CrIr2Zn (P4/mmm, no. 123), (110) surface plane, d_slab = 7.7 Å; PBEsol; workfunction: 5.07 eV
IrPTe (Pmn2_1, no. 31), (010) surface plane, d_slab = 9.8 Å; r2SCAN; workfunction: 4.89 eV
Bi2Sb2Ga2Te9, Ge_Sb defect in a sheet, substituted fraction x = 1/4; PBEsol; workfunction: 4.91 eV
ZrPtSSe3, In_Zr defect in a sheet, substituted fraction x = 1/6; BLYP (remark: doubtful); workfunction: 5.40 eV
Ta6Ru5Rh (C2/m, no. 12), (100) surface plane, d_slab = 18.7 Å; PBEsol; workfunction: 4.63 eV
MgSc5N6 (C2/m, no. 12), (010) surface plane, d_slab = 14.2 Å; HSE06; workfunction: 4.34 eV
BaAgBi (P4/nmm), (100) surface, 12.4 Å film; PBEsol; workfunction: 3.09 eV
Au4InGa2 (R-3m, no. 166), (10-11) surface plane, d_slab = 10.9 Å; HISS; workfunction: 4.51 eV
CaScSe2 (P4/mmm), (110) surface, 5.6 Å film; r2SCAN; workfunction: 2.64 eV
NbMo2Se4Te2, Te_Se^{×} defect (next to 2 Mo and 1 Nb) in a sheet, 27-atom simulation cell; r2SCAN (remark: doubtful); workfunction: 5.25 eV
SrBiSe2F, Ge_Bi defect in a sheet, substituted fraction x = 1/4; r2SCAN+rVV10 (remark: doubtful); workfunction: 5.37 eV
Hf3Ir2CuAl3 (P-62m, no. 189), (10-10) surface plane, d_slab = 18.6 Å; LDA; workfunction: 3.99 eV